Calculated properties

tetragonal BeCu2SiSe4 (I-42m, no. 121), S incorporated on the Se sublattice, 1 out of 16
functional: PBEsol
calculated widest gap near the Fermi level: 0.642 eV
calculated gap between filled and empty levels: 0.642 eV

monoclinic InAlS2 (C2, no. 5), (100) surface, 5.0 Å thin film
functional: optB88-vdW
electron affinity: 2.90 eV

hexagonal CaCu2Si (P63/mmc, no. 194), Ag incorporated on the Cu sublattice, 1 out of 16
functional: r2SCAN
lattice constant a: 4.081 Å
lattice constant c: 9.943 Å
mean distance from the doped site to its 6 nearest neighbours: 2.603 Å
change in volume per atom: 1.144 %

orthorhombic BeCd2SeTe2 (Imm2, no. 44), (100) surface, 8.4 Å thin film
functional: HSE06
ionization energy: 5.68 eV

triclinic MgBi4O8 (P1, no. 1), As incorporated on the Bi sublattice (site 3 of 4), 1 out of 8
functional: r2SCAN
substitution energy: -2.55 eV

orthorhombic Ti5NbZn6 (Immm, no. 71), (001) surface, 5.9 Å thin film
functional: PBEsol
work function: 3.94 eV

monoclinic BaAg2SiSTe3 (Cm, no. 8), Sb incorporated on the Si sublattice, 1 out of 4
functional: PET-OMat-S (machine-learned potential)
substitution energy: 1.29 eV

rhombohedral W3Mo3Al2 (R32, no. 155)
functional: r2SCAN
lattice constant a: 7.013 Å
lattice constant c: 8.591 Å

rhombohedral Au12InSi (R-3, no. 148)
functional: LDA
calculated band gap: 0.00 eV

BaZnO2 (Pnma), F substituting for O (3-fold site), 1 in 16
functional: HSE06
calculated widest gap near the Fermi level: 3.389 eV
calculated gap between filled and empty levels: 0.000 eV

orthorhombic Ti2NbAl9 (Immm, no. 71), (001) surface, 5.7 Å thin film
functional: PBEsol
density of states within about 0.2 eV of the Fermi level: 0.802 states/eV per atom

monoclinic Cu2CdSnSSe3 (Cm, no. 8), I incorporated on the Se sublattice (site 2 of 2), 1 out of 12
functional: r2SCAN
lattice constant a: 8.212 Å
lattice constant b: 8.225 Å
lattice constant c: 7.055 Å
mean distance from the doped site to its 4 nearest neighbours: 2.847 Å
change in volume per atom: 2.554 %

orthorhombic Nb3As2P (Imm2, no. 44), neutral antisite As on the P sublattice, supercell of 36 atoms
functional: PBEsol
density of states within about 0.4 eV of the Fermi level: 0.262 states/eV per atom

MgYNi2Si2 (P-3m1), (10-10) surface, 17.4 Å film
functional: LDA
work function: 4.91 eV

La3PdSn3Ge2 (P-62m), (10-10) surface, 13.2 Å film
functional: HSE06
calculated band gap: 0.00 eV

triclinic CsRb3Cd4O2Se4 (P1, no. 1)
functional: PBEsol
hole mass (harmonic mean over directions): 0.558 m_e
energy of mixing from Cs2Cd2OSe2 and Rb2Cd2OSe2 in the C2/m structure: 1.912 meV/atom

monoclinic BaMg5Ni2 (C2/m, no. 12)
functional: r2SCAN
lattice constant a: 9.143 Å
lattice constant b: 10.41 Å
lattice constant c: 4.271 Å
density: 3.474 g/cm³
mean distance to the nearest neighbour: 2.731 Å
mean distance from Ba to its 20 nearest neighbours: 3.775 Å

tetragonal Hf5Fe2Au (I4/mcm, no. 140), neutral Au vacancy, 32-atom cell, chemical potentials of the pure elements
functional: HSE06
remark: doubtful: it includes the strain energy of another functional's geometry
formation energy: 2.37 eV

cinnabar-type HgSe, Mo incorporated on the Hg sublattice, 1 out of 12
functional: optB88-vdW
remark: doubtful: the moment doesn't fit the electron count, so bands are partly filled on this k-mesh
net spin moment of the cell: 2.223 μB
largest spin moment on one atom: 1.870 μB

tetragonal BaCaLa (P4/nmm, no. 129), (100) surface, 5.9 Å thin film
functional: PBEsol
work function: 2.69 eV

rhombohedral InGa2AlO6 (R-3, no. 148), (11-20) surface, 7.8 Å thin film
functional: SevenNet-l3i5 (machine-learned potential)
surface energy: 1.05 J/m²

tetragonal Sc3CoCu2 (P4/mmm, no. 123), (110) surface, 8.9 Å thin film
functional: r2SCAN
mean distance to the nearest neighbour: 2.638 Å
distance between the film's outermost nuclei: 6.920 Å
shortest distance between two atoms: 2.585 Å

Mg4In3Ga2, (110) thin film, thickness: approx. 8 Å, indexing: ordered cell
functional: LDA
density of states within about 0.2 eV of the Fermi level: 0.407 states/eV per atom

Ta3V2C5, (100) film, about 9 Å thick ({211} on the underlying cubic axes), with W for the outermost Ta
functional: PBEsol
mean distance to the nearest neighbour: 1.998 Å
height between the outermost atoms: 7.573 Å
distance from a replaced site to the nearest atom of the rest of the film: 1.887 Å